Calculated properties

MgYCu2 [Fm-3m]
functional: DFT-PBEsol
remark: without LO-TO splitting
highest Γ-point phonon frequency: 239 cm-1

orthorhombic U
functional: DFT-PBEsol
bulk modulus: 171 GPa
observed: bulk modulus 100 GPa (orthorhombic)

rhombohedral MgAl2SiO6 [R3]
functional: r2SCANh
theoretical minimum direct band gap: 7.947 eV

monoclinic SiGe5N8 [Pm], +3.6% shear strain between [001] and [010]
functional: evGW0@r2SCAN
theoretical minimum direct band gap: 4.818 eV

Au2Cu [Cmmm]
functional: EAM (force field)
E − E(I4/mmm ordering): -10.93 meV per atom

anticotunnite Li2O, -1.5% uniaxial strain along [001]
functional: DFT-PBEsol
theoretical minimum direct band gap: 5.776 eV

tetragonal Au2CuSnTe4 [I-42m]
functional: PET-MAD-S 1.6 (machine-learned potential)
formation energy: -0.1 eV atom⁻¹

monoclinic CrFe2Te4 [Cm], on the lattice of CrV2Te4
functional: DFT-PBEsol
density of states within about 0.2 eV of the Fermi energy: 1.037 states/eV per atom
spin polarisation near the Fermi level: -5.29 %
largest local magnetic moment (spin contribution): 2.506 μ_B